Computed values

* IrNi2Ag in R-3m: r2SCAN-L (remark: doubtful: it includes the strain energy of another functional's geometry) E_form 0.2 eV/atom